Task: estimate the r²SCAN+rVV10 result for a surface Hf atom (bonded to 6 O, and to Cl of the adsorbate; 1.3 Å below the adsorbate-free surface's top heavy atom) beside reacted SiH3Cl (split into SiH3 (on O) and Cl (on Hf)) on amorphous HfO2 with 6.7 OH per nm² (coverage 0.84 per nm²) (remark: one small patch, and a learned potential made the glass; other products may be lower).
Answer: shortest Hf–O bond length 2.02 Å, longest Hf–O bond length 2.35 Å and Hf–Cl bond length to the adsorbate 2.53 Å